Calculated properties

| formula | symmetry | system | theory | result |
|---|---|---|---|---|
| SrMgF4 | Cmc21 | - | SevenNet-l3i5 (machine-learned potential) | formation energy from the elements -3.76 eV per atom |
| CsCl-type MgPd | Pm-3m | (110) surface, 6.8 Å film | PBEsol | calculated band gap 0.00 eV |
| ordered CoGe$_{0.25}$Si$_{0.75}$ | R3, #146 | neutral silicon-on-germanium antisite defect (SiGe), vs. pure elements, 32 atoms/cell | PBE | formation energy E$_f$ -0.91 eV |
| delta′-NbN | - | - | LDA | density of states within about 0.2 eV of the Fermi energy 0.321 states/eV per atom; mean Fermi speed 4.085 10⁵ m/s |